Computed values

Crystal; System; Functional; Remark; Result
In-Ga-O in the amorphous phase (In:Ga at. ratio 1:2); "O atom (bonded to 2 In and 1 Ga; 2.39 Å from the defect) at interstitial H (charge -1; as H on metal; nearest metals Ga at 1.5 Å, Ga at 1.9 Å, Ga at 2.8 Å, In at 3.0 Å and Ga at 3.1 Å)"; DFT-r2SCAN; "such values missed their lab check; a learned potential made the glass; usually not the lowest form at this charge"; "¹⁷O quadrupolar coupling constant C_Q 5.32 MHz; electric field gradient asymmetry parameter 0.46"
In-Ga-O in the amorphous phase (In:Ga at. ratio 2:1); "O atom (bonded to 4 In; 3.52 Å from the defect) at interstitial H (charge +1; as a hydroxyl; nearest metals In at 2.5 Å, In at 2.7 Å, In at 2.7 Å, In at 2.8 Å and In at 2.9 Å)"; HSE06 on r2SCAN geometries; "such values missed their lab check; a learned potential made the glass"; ¹⁷O quadrupolar coupling constant C_Q -3.85 MHz
amorphous In-Ga-Zn oxide (In:Ga:Zn = 4:2:3); "O atom (bonded to 2 In and 1 Zn; to 1 In, 1 Ga and 1 Zn without the defect; 2.52 Å from the defect) at an O vacancy with one H 2.7 Å away (charge -1; as H on metal; the missing O was bonded to 1 In, 1 Ga and 1 Zn; the metals nearest to the vacant site are Zn at 1.8 Å, In at 1.8 Å, In at 2.8 Å, In at 2.9 Å and Ga at 3.1 Å)"; DFT-r2SCAN; "such values missed their lab check; a learned potential made the glass; metals trap two of the electrons, and in HSE06 such forms are almost never as stable as charge +1"; "¹⁷O quadrupolar coupling constant C_Q 1.79 MHz; electric field gradient asymmetry parameter 0.21"
amorphous In-Ga oxide (In:Ga = 1:5); O atom (bonded to 1 In and 2 Ga at 1.83 to 2.15 Å), defect-free, quenched sample 6; LAK on r2SCAN geometries; "such values missed their lab check; a learned potential made the glass"; ¹⁷O quadrupolar coupling constant C_Q 4.77 MHz
amorphous Ga-Zn oxide (Ga:Zn = 1:1); O atom (bonded to 2 Ga and 2 Zn at 1.92 to 2.08 Å), defect-free, quenched sample 3; r2SCAN with semicore states; "such values missed their lab check; a learned potential made the glass"; ¹⁷O quadrupolar coupling constant C_Q 3.01 MHz
amorphous oxide with a metal composition of In:Ga:Zn = 2:1:2; "O atom (bonded to 2 In, 1 Ga and 1 Zn; 3.91 Å from the defect) at interstitial H (charge +1; as a hydroxyl; nearest metals In at 2.6 Å, Zn at 2.7 Å, In at 2.7 Å, Ga at 2.7 Å and In at 3.0 Å)"; HSE06 on r2SCAN geometries; "such values missed their lab check; a learned potential made the glass"; ¹⁷O quadrupolar coupling constant C_Q -2.97 MHz
amorphous oxide with a metal composition of In:Ga:Zn = 5:1:6; "O atom (bonded to 1 In and 3 Zn; 3.37 Å from the defect) at an O vacancy holding one H (charge -1; as H on metal; the missing O was bonded to 3 In and 1 Zn; nearest metals Zn at 1.7 Å, In at 1.9 Å, In at 2.7 Å, Zn at 3.1 Å and In at 3.2 Å)"; LAK on r2SCAN geometries; "such values missed their lab check; a learned potential made the glass; metals trap two of the electrons, and in HSE06 such forms are almost never as stable as charge +1"; ¹⁷O quadrupolar coupling constant C_Q -1.80 MHz
Ga-Zn-O in the amorphous phase (Ga:Zn at. ratio 1:5); "O atom (bonded to 4 Zn; 3.10 Å from the defect) at interstitial H (charge +1; as a hydroxyl; nearest metals Zn at 2.4 Å, Ga at 2.5 Å, Zn at 2.6 Å, Ga at 2.6 Å and Zn at 2.8 Å)"; LAK on r2SCAN geometries; "such values missed their lab check; a learned potential made the glass"; ¹⁷O quadrupolar coupling constant C_Q -2.08 MHz
amorphous oxide with a metal composition of In:Ga:Zn = 4:1:1; "O atom (bonded to 3 In and 1 Zn; 2.53 Å from the defect) at an O vacancy (charge +2; the missing O was bonded to 4 In; nearest metals In at 2.2 Å, In at 2.5 Å, In at 2.5 Å, In at 2.6 Å and In at 3.1 Å)"; HSE06 on r2SCAN geometries; "such values missed their lab check; a learned potential made the glass"; ¹⁷O quadrupolar coupling constant C_Q -3.81 MHz
amorphous In-Ga-Zn oxide (In:Ga:Zn = 2:1:3); "O atom (neighbours Zn at 1.92 Å (which has 4 O), Zn at 2.02 Å (4 O), In at 2.16 Å (5 O), Zn at 2.16 Å (4 O); 2.25 Å from the defect) at an O vacancy (charge 0; the missing O was bonded to 3 In and 1 Zn; nearest metals In at 1.9 Å, Zn at 2.3 Å, In at 2.4 Å, In at 2.5 Å and Zn at 2.8 Å)"; DFT-r2SCAN; "such values missed their lab check; a learned potential made the glass; it may ionize in a larger cell"; "¹⁷O quadrupolar coupling constant C_Q 1.86 MHz; electric field gradient asymmetry parameter 0.12"
amorphous oxide with a metal composition of In:Ga:Zn = 1:3:6; "O atom (bonded to 2 Ga and 2 Zn; 3.46 Å from the defect) at interstitial H (charge +1; as a hydroxyl; nearest metals Ga at 2.4 Å, Zn at 2.6 Å, Zn at 2.6 Å, Ga at 2.8 Å and Zn at 3.1 Å)"; LAK on r2SCAN geometries; "such values missed their lab check; a learned potential made the glass"; ¹⁷O quadrupolar coupling constant C_Q 3.25 MHz
amorphous oxide with a metal composition of In:Ga:Zn = 1:3:2; "O atom (bonded to 2 Ga and 2 Zn; 2.50 Å from the defect) at an O vacancy holding two H (charge 0; as two H on metals; the missing O was bonded to 1 Ga and 3 Zn; nearest metals Zn at 1.7 Å, Zn at 2.0 Å, Ga at 2.3 Å, Zn at 2.9 Å and Ga at 3.2 Å)"; DFT-r2SCAN; "such values missed their lab check; a learned potential made the glass"; "¹⁷O quadrupolar coupling constant C_Q 2.97 MHz; electric field gradient asymmetry parameter 0.71"